DFT results

ordered Mg0.125Zn0.875O (P3m1, No. 156); HSE06 hybrid DFT; calculated energy gap 2.80 eV
tetragonal diplatinum silicide (001) surface; r2SCAN meta-GGA; surface energy per unit area 1.53 J m-2
Al4SnS8 (R3m, No. 160); HSEsol; net magnetization 0.00 μB per atom
Y6Ga2Al (Immm, No. 71); r2SCAN meta-GGA; V/N 27.2 A^3/atom
Lu6CoBi2 (P-62m, No. 189); DFT (PBEsol); incompressibility 69 GPa
Ca2(CN2)F2 (P-3m1, No. 164); rev-vdW-DF2; net magnetization 0.00 μB per atom
Al4TiO8 (C2/m, No. 12); r2SCAN meta-GGA; a-axis lattice thermal conductivity at 300 K (r2SCAN, phonon BTE) 10.81 W m⁻¹ K⁻¹; κph(300 K) parallel to b from the Peierls–Boltzmann equation at the r²SCAN level 30.54 W m⁻¹ K⁻¹; κL along c at 300 K (r2SCAN-BTE) 14.16 W m⁻¹ K⁻¹; phonon mean free path at 50% cumulative lattice thermal conductivity at 300 K (BTE, r2SCAN) 33.5 nm; lattice contribution to the thermal conductivity at 300 K (directional average, single isotope per element, r2SCAN + BTE) 18.87 W m⁻¹ K⁻¹; 4ph scattering rate Γ_4ph normalised by the total rate for heat-carrying modes at 300 K (BTE with r2SCAN force constants) 6.0 %
shandite Rh3Sn2S2 (R-3m), no spin; r2SCAN meta-GGA; V/N 17.8 A^3/atom